monoclinic HfO2 (P21/c), N on O's site next to S on O's site, charge 0, spin 1/2, on the O site with 4 Hf at a mean 2.20 Å and the O site with 3 Hf at a mean 2.08 Å, about C1 symmetry, nucleus: O with 4 Hf at 2.14 to 2.25 Å, 2.61 Å from the atom with the most spin by DD-PBE0 on HSE06 geometries (remark: this charge is never the stable one) → isotropic ¹⁷O hyperfine coupling a -8.18 MHz, axial ¹⁷O hyperfine coupling b (A∥ = a + 2b) -4.04 MHz, quadrupole coupling eQVzz/h of ¹⁷O -0.63 MHz, net spin on the atom (in its Voronoi cell) 0.024 electrons
alpha-Al2O3, Pt_Al center, charge -2, spin 1/2, about C1 symmetry, nucleus: O with 3 Al at 1.78 to 1.88 Å, 2.54 Å from the atom with the most spin by DD-PBE0 on HSE06 geometries (remark: this charge is never the stable one) → isotropic ¹⁷O hyperfine coupling a -31.4 MHz, axial ¹⁷O hyperfine coupling b (A∥ = a + 2b) -7.11 MHz, quadrupole coupling eQVzz/h of ¹⁷O 2.68 MHz, net spin on the atom (in its Voronoi cell) 0.045 electrons